Formula  Case  Functional  IP [eV]
ordered Ge$_{0.5}$Sn$_{0.5}$SSe  freestanding sheet, biaxial strain ε$_∥$ = +2.4%  PBEsol  6.02